Calculated properties

hybrid DFT (HSE06) run on diamond cubic Si, substitutional gold, in its lowest form at each charge (remark: the spin is unsure) finished: Ω_rel for q = +1 with EF at the valence-band maximum = 2.5 Å3, relaxation volume in charge state +1 with the Fermi level at the conduction band minimum = -0.3 Å3, lowest (most negative or least positive) strain derivative of the formation energy among defect orientations, (001) biaxial tension, charge state +1, Fermi level at the valence band maximum = -103 meV/%, (dE_f/dε_∥)_max over orientations, (001) biaxial strain, tension positive, q = +1, EF = E_VBM = 149 meV/%, strain derivative of the defect formation energy for uniaxial stress along [110] (tensile strain positive), charge state +1, EF at the VBM, minimum over defect orientations = -48 meV/%, max ∂E_form/∂ε for [110] uniaxial stress, tension positive, maximum taken over orientations, charge state q = +1, εF = VBM = 70 meV/%
DFT (r2SCAN) run on wurtzite AlN (space group P63mc, hexagonal), lithium at the aluminum position, in its lowest form at each charge (remark: not checked against measurements) finished: Ω_rel for q = -1 with EF at the valence-band maximum = 3.3 Å3, relaxation volume in charge state -1 with the Fermi level at the conduction band minimum = -3.5 Å3, change in formation energy per unit tensile biaxial strain in the (001) plane for charge state -1 with the Fermi level at the valence band maximum = -233 meV/%, rate of change of formation energy with axial tensile strain, stress applied along [100] only, charge -1, electron chemical potential at the valence band maximum = -83 meV/%